{"compound": "H2O adsorbate on Si–CH3-functionalized α-cristobalite SiO2(101) (Si–CH3: 4.9 nm⁻²)", "system": "coverage 0.61 per nm², intact", "method": "rev-vdW-DF2//r²SCAN+rVV10", "remark": "not checked against measurements", "binding energy to the surface (negative if bound) [eV]": -0.31}